## hydroxylated monoclinic ZrO₂(1̄11) surface (4.5 bridging OH/nm²), C atom (bonded to 2 N, and to Zr of the surface) of intact adsorbed 1,3-dimethylimidazol-2-ylidene, adsorbate coverage of 0.75 per nm²
PBEsol ΔSCF on r²SCAN+rVV10 geometries results
remark: its lab check passed, but had no case like this; a bond of the surface opens
BE(C 1s) relative to E_vac of the surface prior to adsorption (single-line experimental calibration): 290.49 eV

## hydroxylated wurtzite ZnO(0001), with 5.6 bridging OH per nm², C atom (in CH3Zn; bonded to 3 H and Zn) of the adsorbed product of the step O-H* + ZnMe2 → O-ZnMe* + CH4, coverage 0.92 per nm²
r²SCAN ΔSCF on r²SCAN+rVV10 geometries results
remark: its lab check passed, but had no case like this; the slab has an unscreened polarization field; the slab's own field lowers the top's lines by roughly 0.2 eV against the substrate's; the product may have lower forms
BE(C 1s) relative to E_vac of the surface prior to adsorption (single-line experimental calibration): 287.11 eV

## pristine platinum (111) substrate, C atom (in CH3; bonded to 3 H, and to Pt of the surface) of the adsorbed product of the step GaMe3 → GaMe2* + Me*, adsorbate coverage of 0.94 per nm²
r²SCAN ΔSCF on r²SCAN+rVV10 geometries results
remark: its lab check passed, but had no case like this; the program warned about the relaxation's electronic state; the product may have lower forms
E_B(C 1s) (E_F = 0, calibrated to one experimental line): 282.94 eV

## bare monoclinic HfO2(-111), C atom (in CF; bonded to F, and to O and Hf of the surface) of reacted CF2 (split into CF (on Hf and O) and F (on Hf)), coverage 0.76 per nm²
HSE06 ΔSCF on r²SCAN+rVV10 geometries results
remark: its lab check passed, but had no case like this; other products may be lower; less sure, as electrons probably drifted into a level that the hole pulls down
BE(C 1s) relative to E_vac of the surface prior to adsorption (single-line experimental calibration): 294.05 eV

## dried amorphous SiO₂ surface with strained, exposed Si and a free OH density of 1.4 nm⁻², C atom (bonded to 3 H and C; one of 4 alike) of intact adsorbed Si(OEt)4, adsorbate coverage of 0.69 per nm²
r²SCAN ΔSCF on r²SCAN+rVV10 geometries results
remark: its lab check passed, but had no case like this; one small patch, and a learned potential made the glass; the surface is metastable, as it has a lower form; at best metastable, as a reacted form is lower
BE(C 1s) relative to E_vac of the surface prior to adsorption (single-line experimental calibration): 290.99 eV